Calculated properties

PET-OMat-S (machine-learned potential) predicts that Mg2Rh2Ga3 in #12 has an E_form of -0.52 eV per atom.
HSE06 hybrid DFT predicts that Ti3Pt in #221 has a density of electronic states g(E) within roughly 0.4 eV on either side of the Fermi level of 0.814 states/eV per atom.
DFT (PBEsol) gives CsBaSb in P63/mmc (remark: doubtful) an average high-frequency dielectric constant of 10.50 and a polarization-averaged long-wavelength refractive index of 3.241.
PET-OMat-S (machine-learned potential) predicts that TiTaWCo in F-43m has an E_form of -0.13 eV per atom.
SG4 gives AgAu in #129 (2/2 SL) a cell volume per atom of 16.9 Å^3/atom.
HSE06 hybrid DFT gives CdHfPd2 in #225 a calculated Eg of 0.00 eV.
PBEsol+DMFT gives cubic CaNbO3 a calculated Eg of 0.00 eV.
r2SCAN meta-GGA gives Na2SrCaSb2 in #115 (4/4 SL) an E_form of -0.96 eV per atom.
r2SCAN meta-GGA gives Hf2C in #227 a cell volume per atom of 16.4 Å^3/atom.
r2SCAN meta-GGA gives CdHgTe2 in P3m1 (1 + 1 superlattice) a cell volume per atom of 35.5 Å^3/atom.
PET-OMat-S (machine-learned potential) gives CoPdSi2 in #4 a bulk modulus B of 183 GPa.
HSE06 hybrid DFT gives Cr3Sn in #194 a cell volume per atom of 14.1 Å^3/atom.